DFT results

We ran HSE06 on cubic CdSe in Fm-3m ((110)-plane biaxial strain: +1.2%) (remark: without LO-TO splitting) and found that its highest Γ-point phonon frequency is 83 cm-1. In experiments on unstrained CdSe (P63mc), the zone-centre TO phonon is 170 cm⁻¹. We ran r2SCAN on orthorhombic In5As2Sb3 in Imm2 (remark: without LO-TO splitting) and found that its highest Γ-point phonon frequency is 213 cm-1. When monoclinic YCuSnSe2S in Cc (+2.4% biaxial strain parallel to (100), zero out-of-plane strain) is calculated with PBEsol (remark: without LO-TO splitting), the highest Γ-point phonon frequency is 260 cm-1. We ran PBEsol on MgNa2SiSe4 in I-42m (remark: without LO-TO splitting) and found that its highest Γ-point phonon frequency is 435 cm-1.